1. SnGeTe2 (Cm), neutral Sn-on-Ge antisite (site 3 of 4), 48-atom cell, from the pure elements: GGA-PBEsol defect formation energy -0.35 eV
2. GaAlP₂ (Pmm2, #25), neutral gallium monovacancy (site 2 of 2), pure-element reservoirs, 48-atom supercell: DFT-LDA (remark: doubtful: it includes the strain energy of another functional's geometry) defect formation energy 4.81 eV
3. SrCuTeO₆ (P312, #149), neutral hydrogen interstitial, pure-element reservoirs, 27-atom supercell: GGA-PBEsol (remark: doubtful: the cell isn't fully relaxed) defect formation energy -1.71 eV
4. Sn₃Ge₄C (P3m1, #156), neutral germanium monovacancy (site 3 of 4), pure-element reservoirs, 32-atom supercell: optB88-vdW (remark: doubtful: it includes the strain energy of another functional's geometry) defect formation energy 0.58 eV
5. InGaP₂ (R-3m, #166), neutral indium monovacancy, pure-element reservoirs, 32-atom supercell: r²SCAN defect formation energy 2.56 eV
6. GaBAsSb (Pmm2, #25), neutral arsenic monovacancy, pure-element reservoirs, 32-atom supercell: vdW-DF-C09 (remark: doubtful: it includes the strain energy of another functional's geometry) defect formation energy 0.40 eV
7. Ga₃Al₅N₄P₄ (Pm, #6), neutral gallium monovacancy (next to 3 N), pure-element reservoirs, 32-atom supercell: r²SCAN defect formation energy 4.02 eV
8. Na4MgSi2Se6 (C2), neutral Se-on-Na antisite (site 1 of 4), 26-atom cell, from the pure elements: DFT-LDA (remark: doubtful: it includes the strain energy of another functional's geometry) defect formation energy 3.42 eV
9. MgLa₁₄Bi (P4/mmm, #123), neutral lanthanum monovacancy (site 3 of 5), pure-element reservoirs, 32-atom supercell: GGA-PBEsol defect formation energy 1.38 eV
10. CdHg₃Zn₃Te₇ (R3m, #160), neutral mercury-on-zinc antisite defect (site 1 of 3), pure-element reservoirs, 42-atom supercell: PET-OMAD-S (machine-learned potential) defect formation energy 0.45 eV
11. ZrCuSi₂ (P4/nmm, #129), neutral silicon-on-copper antisite defect, pure-element reservoirs, 32-atom supercell: SevenNet-l3i5 (machine-learned potential) defect formation energy 0.13 eV
12. Zr₄NiGe (I422, #97), neutral germanium monovacancy, pure-element reservoirs, 24-atom supercell: r2SCAN+SOC (remark: doubtful: it includes the strain energy of another functional's geometry) defect formation energy 3.55 eV